Simulation summary

MgMnO2 [R-3m]
functional: r2SCAN+U
crystallographic density D_x: 4.55 g/cm^3
ΔE vs. competing phases: 18 meV/atom